Hf(0001)/NiBr2(0001) was studied in r²SCAN+rVV10, where its shortest distance across the interface equals 2.81 Å and its interface dipole Δ equals -0.222 eV.

Within r²SCAN, EuOsSi2 in P2_1/m is found to have a modulus of rigidity of 64 GPa and a tensile modulus of 164 GPa.

Within r²SCAN+rVV10 with HSE06 band edges, the Ag(110)/InGaP2(112) [zincblende (110)] contact, fit 2 (remark: this method failed a lab check: a barrier's change between two metals on one substrate) is found to have a φ_Bn of 0.950 eV and a φ_Bp of 0.831 eV.

TiN(100)/Cu2ZnSiTe4(001) was studied in r²SCAN+rVV10, where its shortest distance across the interface equals 1.94 Å and its interface dipole Δ equals -1.12 eV.